Simulation summary

With MACE-MPA-0 (machine-learned potential), we obtain for TaTiMo10 (I4/mmm) a formation energy from the elements of -0.1 eV per atom.
With GGA-PBE, we obtain for In3Al2P5 (Imm2) an orientationally averaged effective hole mass (harmonic average) of 0.421 mₑ.
Calculations on a substitutional Sn impurity at the In site (Sn(In)) in ordered Sc0.75In0.25N (C2/m, monoclinic) (substituted fraction x = 1/6) with rev-vdW-DF2 (remark: doubtful: it includes the strain energy of another functional's geometry) yield a substitution energy E_sub of 0.4 eV.
With GGA-PBE, we obtain for the (001) CrB-type NiZr surface (t_film = 8.1 Å) a surface energy σ of 1.9 J/m^2.